DFT results

Calculations on a Ga vacancy with added 3 H near the interface of Si3N4 on the polar faces of Al0.25Ga0.75N (in Al$_{0.25}$Ga$_{0.75}$N, 3.2 Å from the metal-polar Al$_{0.25}$Ga$_{0.75}$N(0001)/Si$_{3}$N$_{4}$ interface (no. 1)) with r2SCAN meta-GGA (remark: one site in one model; the defect moves or rebonds away from this site; not checked against measurements) yield a binding energy (positive if bound) relative to 3 separate atoms of interstitial H 5.8 Å into the Al0.25Ga0.75N (Fermi level at the VBM of Al0.25Ga0.75N) of 2.71 eV.